Computed values

Task: estimate the harmonic transition-state theory on r2SCAN+rVV10//rev-vdW-DF2 result for HCHO* → HCO* + H* on Ru(0001) precovered with 9.8 CO/nm² (1.02 nm² of surface per periodic cell) (remark: the same calculation in rev-vdW-DF2 missed its lab check on clean surfaces' barriers; any barrier to entering the layer is left out).
Answer: log10 of the unblocked reaction probability per gas-surface encounter at 300 °C (no blocking by the layer) 0.0

Task: estimate the harmonic transition-state theory on optB88-vdW//rev-vdW-DF2 result for the dissociation of adsorbed HCOOH to adsorbed HCO and OH on the Mo(321) surface with CH2CHCH2 preadsorbed at a coverage of 2.7 nm⁻² (1.11 nm² of surface per periodic cell) (remark: the same calculation in rev-vdW-DF2 missed its lab check on clean surfaces' barriers; any barrier to entering the layer is left out).
Answer: log10 of the unblocked reaction probability per gas-surface encounter at 300 °C (no blocking by the layer) 0.0

Q: What does harmonic transition-state theory on r2SCAN+rVV10//rev-vdW-DF2 give for H–I bond scission in adsorbed HI to give adatoms on fluorine-precovered Rh(111) (11.9 F atoms/nm²) (1.01 nm² of surface per periodic cell) (remark: the same calculation in rev-vdW-DF2 missed its lab check on clean surfaces' barriers; any barrier to entering the layer is left out; no saddle, as the path falls straight to the products; the slab's lower magnetic state isn't used)?
A: The log10 of the unblocked reaction probability per gas-surface encounter at 300 °C (no blocking by the layer) is 0.0.